r²SCAN + T-matrix predicts that the point defect Co_{Si} in 4H-carborundum [P6_3mc] (polytype 4H, h site of the Si sublattice, defect charge +1) (remark: not checked against measurements; the defect's scattering is probably a little low; a charged defect's resonance can depend on the cell's size) has a lowest-lying phonon scattering resonance frequency, phase-shift derived, sharp or broad of 7.0 THz.